Simulation summary

compound; case; theory; remark; adsorption energy (negative if bound) [eV]
MoO2F2 adsorbed on Mo(110) with an B precoverage of 23.2 nm⁻²; in-plane cell area 1.12 nm²; rev-vdW-DF2; this method missed its lab check on clean surfaces; -1.82